First-principles data

Calculations on the ligand transfer F* + Al(CH3)3 → CH3* + AlF(CH3)2, which hands CH3 to the added Zr atom (originally bonded to 6 F) on β-ZrF$_4$(100) decorated with a single ZrF$_4$ unit (1.54 nm² cell) with transition-state theory on ωB97M-V//r²SCAN+rVV10 (remark: r2SCAN+rVV10 missed its lab check on barriers; a lower path may exist; the products lie above the transition state) yield a log10 of the rate constant of crossing the barrier in s⁻¹ (from the adsorbed state, 150 °C) of 6.6, a log10 of the rate constant of crossing the barrier in s⁻¹ (from the adsorbed state, 250 °C) of 7.8 and a log10 of the rate constant of crossing the barrier in s⁻¹ (from the adsorbed state, 350 °C) of 8.6.